DFT results

monoclinic Ba$_2$Cu$_2$Cd$_2$Te$_5$ in No. 12; PBEsol+D3(BJ) (remark: doubtful: it relaxed to a cell whose proportions differ from the given one's by over 8%); atomic volume: 28 Å³ per atom
monoclinic NbMo$_2$O$_8$ in No. 12; v2-sregTM; electronic density of states near the Fermi level (within about 0.4 eV): 0.230 states/eV per atom
rhombohedral VGaSe$_2$ in No. 166; DFT-r2SCAN; formation energy per atom: -0.5 eV atom⁻¹
rhombohedral SrSnS$_2$ in No. 166; mBEEF; atomic volume: 27 Å³ per atom
rhombohedral LiVO$_3$ in No. 148; r2SCANh; lowest photon energy hν with α ≥ 10 μm⁻¹: 4.086 eV; power reflection coefficient at 589 nm: 17.61 %; RI at 589 nm: 2.446; imaginary refractive index (589 nm): 0.000; RI at 193 nm: 1.891; imaginary refractive index (193 nm): 0.800
tetragonal Li$_5$PTe in No. 123; DFT-r2SCAN; atomic volume: 17 Å³ per atom
monoclinic Ba$_2$Au$_2$HfS$_5$ in No. 12; DFT-PBEsol; theoretical bandgap energy: 0.0 eV
Ni2AuSn in F-43m; DFT (LDA); electronic density of states near the Fermi level (within about 0.2 eV): 0.561 states/eV per atom; avg. Fermi velocity v$_F$: 6.323 10⁵ m/s
hexagonal Sr$_2$Zn$_2$GeSn in No. 187; DFT-r2SCAN (remark: without LO-TO splitting); highest phonon wavenumber at q = 0 (without LO–TO splitting): 215 cm-1
rhombohedral BaPb$_2$P$_2$O$_8$ in No. 160; DFT-HSE06; theoretical bandgap energy: 5.0 eV
tetragonal Zr$_2$Co$_3$NiSi$_4$ in No. 115; DFT-PBEsol; atomic volume: 13 Å³ per atom
tetragonal TaFe$_6$Ga in No. 123, uniaxial strain ∥ [001]: +3%; DFT-PBEsol; avg. transverse strain ε$_T$: -1.083 %
tetragonal LiY$_2$Cu$_2$ in No. 127; r2SCAN+D3(BJ); formation energy per atom: -0.1 eV atom⁻¹
monoclinic Sr$_2$BaNbO$_6$ in No. 12; MACE-MPA-0 (machine-learned potential) (remark: without LO-TO splitting); highest phonon wavenumber at q = 0 (without LO–TO splitting): 658 cm-1
rhombohedral Cu$_8$In$_3$Sn in No. 160; PET-MAD-S 1.6 (machine-learned potential); atomic volume: 15 Å³ per atom
orthorhombic Ba$_2$HgSbBi in No. 36, biaxial ε$_∥$ = -1.5%, (001) plane; DFT-PBEsol; theoretical bandgap energy: 0.0 eV
RuNi2Pt2Pd in I-4m2; DFT-r2SCAN; electronic density of states near the Fermi level (within about 0.4 eV): 1.203 states/eV per atom; spin polarisation of the electronic states near the Fermi level: -30.67 %; highest spin magnetic moment among all atomic sites: 0.787 Bohr magnetons
AgInVF6 in F-43m; PET-OMat-S (machine-learned potential); lowest optical-branch frequency at the BZ center (negative for an imaginary mode): -27.22 cm-1
potassium silver manganese bromide (K2AgMnBr6) in C2/m, spins ferromagnetic; DFT (LDA); net spin moment: 0.4 μ_B/atom
triclinic Cd$_4$ZnHgTe$_6$ in No. 1; DFT-PBEsol; atomic volume: 33 Å³ per atom
Mn6FeInO2 in Fm-3m; DFT-PBEsol; net spin moment: 2.0 μ_B/atom
tetragonal Co$_3$Al$_4$ in No. 139; DFT-PBEsol; c$_{13}$: 118.8 GPa; c$_{33}$: 205.0 GPa; c$_{44}$: 131.5 GPa; highest spin magnetic moment among all atomic sites: 0.989 Bohr magnetons; Voigt-Reuss-Hill Poisson ratio ν$_{VRH}$: 0.298; polycrystalline longitudinal elastic wave velocity v$_l$: 6.689 km s⁻¹
monoclinic C$_{28}$H$_{16}$S$_2$ in No. 14, at a pressure of 3 GPa; HISS; theoretical bandgap energy: 2.4 eV
orthorhombic Co$_3$Zn$_2$B$_2$ in No. 65; DFT-r2SCAN (remark: doubtful); bulk modulus B: 176 GPa